| Crystal | Space group | System | Method | Remark | Result |
|---|---|---|---|---|---|
| Sr2SnI6 | R-3m | Bi_Sn, 1 in 4 | HSE06+D3(BJ) | - | substitution energy 1.48 eV |
| Sr2Pb4Te3Se3 | C2/m | - | HSE06 hybrid DFT | - | mean distance from Te to its 6 nearest neighbours 3.255 Å; mean distance from Se to its 6 nearest neighbours 3.151 Å |
| Pt4Cu2Al9 | P-1 | neutral V_Al (next to 6 Al and 5 Pt), 30-atom cell, from the pure elements | HSE06 hybrid DFT | doubtful: it includes the strain energy of another functional's geometry | formation energy 2.48 eV |
| CdHg3SSe3 | Amm2 | - | MACE-MPA-0 (machine-learned potential) | - | formation energy -0.30 eV/atom |